Calculated properties

H atom adsorbed on Ir(111) at a C precoverage of 3.9 nm⁻², slab area 1.03 × 10⁻¹⁴ cm² per cell / rev-vdW-DF2 (remark: the layer rearranges into a lower form than its reference; the search may have missed a lower arrangement of the layer) / shortest H–Ir bond length between adsorbate and surface: 1.60 Å